Calculations on CdGeTeO6 (P-31m) (ε_biax = -0.5% in the (0001) plane) with r2SCAN+D3(BJ) yield a theoretical bandgap of 0.00 eV.